First-principles data

CaCu$_4$In$_8$ (space group No. 139)
functional: r2SCAN meta-GGA
real permittivity ε′ at 633 nm: -25
absorptive part ε$_2$ of the complex permittivity for 633 nm light: 29

TaW2 (space group I4/mmm)
functional: r2SCAN meta-GGA
electronic density of states N(E$_F$) with SO coupling: 0.44 per eV per atom
atomisation energy per atom including spin-orbit effects: 7.69 eV atom⁻¹

CoTi$_4$Te$_8$ (space group No. 12)
functional: r²SCAN+rVV10
mean atomic volume: 24.8 Å^3/atom

AcCuZnP$_2$ (space group No. 156)
functional: HSE06 hybrid DFT
computed VBM–CBM gap: 0.60 eV

Rb$_2$Cd$_3$O$_4$ (space group No. 15)
functional: r2SCAN meta-GGA
heat of formation: -1.25 eV atom⁻¹

CsHgF$_4$ (space group No. 15)
functional: r²SCAN shifted to the HSE06 gap
n(589 nm) nearly ⊥ ab: 1.51
refractive index for 589 nm light polarised at an angle of 4° to the a-axis: 2.02
b-axis refractive index at 589 nm: 2.10

CaLaBiTe (space group R3m)
functional: r²SCAN+rVV10
Te-site V$_{zz}$: -3.19 ×10²¹ V/m²
η$_Q$(Te): 0.00

AcBiV$_2$O$_8$ (space group No. 119)
functional: r²SCAN shifted to the HSE06 gap + spin-orbit coupling
optical absorption edge at 1 μm⁻¹ (direct transitions only): 4.40 eV
computed onset–gap separation (E$_{onset}$ − E$_{gap}$): 0.19 eV
optical absorption edge at 10 μm⁻¹ (direct transitions only): 4.49 eV
linear absorption coefficient (direct transitions, 589 nm): 0.00 per μm
ideal PCE at 0.5 μm absorber thickness (direct transitions only): 0.0 %